At the GGA-PBEsol level, MoCo2 (space group Fd-3m) (-1.2% biaxial strain in the (001) plane) shows an average DOS within approximately ±0.2 eV of the Fermi level of 1.681 states/eV per atom, a spin polarization around the Fermi energy of -16.01 %, a largest local spin magnetic moment μ$_{spin}$ of 0.492 μ_B and a ⟨σ$_∥$⟩ (tension positive) of -5.903 GPa. According to GGA-PBE, NbPtSe$_2$Te$_2$ (space group Pm, #6) (on the lattice of VPtSe2Te2) has an average DOS within approximately ±0.2 eV of the Fermi level of 0.577 states/eV per atom. According to GGA-PBE, ScTi$_3$C$_4$ (space group Cmmm, #65) (on the lattice of ScTi3N4) has an average DOS within approximately ±0.2 eV of the Fermi level of 0.247 states/eV per atom. At the GGA-PBE level, TiHfSi (space group P6$_3$/mmc, #194) (remark: doubtful) shows an average DOS within approximately ±0.2 eV of the Fermi level of 0.389 states/eV per atom. According to DFT-LDA, MnSnN2 (space group P3m1) (-1.5% biaxial strain in the (0001) plane) (remark: doubtful) has an average DOS within approximately ±0.2 eV of the Fermi level of 0.505 states/eV per atom and a spin polarization around the Fermi energy of -39.84 %. According to rev-vdW-DF2, NbO$_2$ (space group R$\bar{3}$m, #166) has an average DOS within approximately ±0.2 eV of the Fermi level of 0.844 states/eV per atom and a mean carrier speed at the Fermi energy of 2.710 10⁵ m/s. According to GGA-PBEsol, AuSn4 (space group Ccce) (-1.2% uniaxial strain along [001]) has an average DOS within approximately ±0.2 eV of the Fermi level of 0.407 states/eV per atom. According to GGA-PBEsol, InSn$_3$ (space group Fm$\bar{3}$m, #225) has an average DOS within approximately ±0.2 eV of the Fermi level of 0.582 states/eV per atom. According to GGA-PBE, TiCrC$_2$ (space group P4/mmm, #123) (on the lattice of TiNbC2) has an average DOS within approximately ±0.2 eV of the Fermi level of 0.578 states/eV per atom, a mean carrier speed at the Fermi energy of 2.428 10⁵ m/s, a spin polarization around the Fermi energy of 71.02 % and a largest local spin magnetic moment μ$_{spin}$ of 2.184 μ_B. At the GGA-PBEsol level, PtCoPd$_6$ (space group R$\bar{3}$m, #166) (on the lattice of PtCoNi6) shows an average DOS within approximately ±0.2 eV of the Fermi level of 1.085 states/eV per atom, a spin polarization around the Fermi energy of -30.77 % and a largest local spin magnetic moment μ$_{spin}$ of 1.532 μ_B. According to rev-vdW-DF2, Mn$_5$FeSn$_2$ (space group Amm2, #38) (+2.4% biaxial strain in the (010) plane, other dimensions held) has an average DOS within approximately ±0.2 eV of the Fermi level of 0.967 states/eV per atom, a spin polarization around the Fermi energy of 8.53 % and a largest local spin magnetic moment μ$_{spin}$ of 1.877 μ_B. At the GGA-PBE level, ZrAg$_2$ (space group I4/mmm, #139) shows an average DOS within approximately ±0.2 eV of the Fermi level of 0.563 states/eV per atom and a mean carrier speed at the Fermi energy of 2.257 10⁵ m/s. At the PBE+D3(BJ) level, BiSbGa$_2$Te$_6$ (space group Pm, #6) (-2.25% uniaxial strain along [010], other dimensions held) shows an average DOS within approximately ±0.2 eV of the Fermi level of 0.369 states/eV per atom, a strain energy of 3.775 meV per atom and a uniaxial stress σ (positive in tension) of -1.849 GPa. According to r2SCAN+rVV10, WHfS3Se (space group P3m1) has an average DOS within approximately ±0.2 eV of the Fermi level of 0.241 states/eV per atom. According to rSCAN, ordered Si$_{0.5}$Sn$_{0.5}$ (space group I$\bar{4}$m2, #119) has an average DOS within approximately ±0.2 eV of the Fermi level of 0.372 states/eV per atom and a mean carrier speed at the Fermi energy of 13.05 10⁵ m/s. At the GGA-PBE level, GeC (space group Pm, #6) (+0.5% uniaxial strain along [100]) shows an average DOS within approximately ±0.2 eV of the Fermi level of 0.232 states/eV per atom. At the LAK level, AuCoAs$_2$ (space group P$\bar{3}$m1, #164) shows an average DOS within approximately ±0.2 eV of the Fermi level of 0.672 states/eV per atom and a mean carrier speed at the Fermi energy of 3.841 10⁵ m/s. According to r²SCAN, BaHgPb (space group C2/m, #12) (+4.5% biaxial strain in the (001) plane, other dimensions held) (remark: doubtful) has an average DOS within approximately ±0.2 eV of the Fermi level of 0.235 states/eV per atom and a strain energy of 28.61 meV per atom. According to r²SCAN, ZrCrN$_2$ (space group P4/mmm, #123) has an average DOS within approximately ±0.2 eV of the Fermi level of 0.327 states/eV per atom, a mean carrier speed at the Fermi energy of 5.814 10⁵ m/s, a spin polarization around the Fermi energy of 42.44 % and a largest local spin magnetic moment μ$_{spin}$ of 3.105 μ_B. According to AM05, MnFeCo$_3$Ni$_3$ (space group P4mm, #99) has an average DOS within approximately ±0.2 eV of the Fermi level of 1.239 states/eV per atom, a spin polarization around the Fermi energy of -0.66 % and a largest local spin magnetic moment μ$_{spin}$ of 2.625 μ_B. According to SCAN, TiNbCN (space group R3m, #160) has an average DOS within approximately ±0.2 eV of the Fermi level of 0.336 states/eV per atom and a mean carrier speed at the Fermi energy of 6.444 10⁵ m/s. According to r2SCAN+rVV10, SnCuO$_2$ (space group P4mm, #99) has an average DOS within approximately ±0.2 eV of the Fermi level of 0.333 states/eV per atom and a mean carrier speed at the Fermi energy of 4.011 10⁵ m/s. According to GGA-PBEsol, PtPd3Ge4 (space group Pm) has an average DOS within approximately ±0.2 eV of the Fermi level of 0.290 states/eV per atom. According to GGA-PBE, La$_2$FeTiO$_6$ (space group P4/mmm, #123) (remark: doubtful) has an average DOS within approximately ±0.2 eV of the Fermi level of 0.433 states/eV per atom, a spin polarization around the Fermi energy of -24.01 % and a largest local spin magnetic moment μ$_{spin}$ of 1.974 μ_B.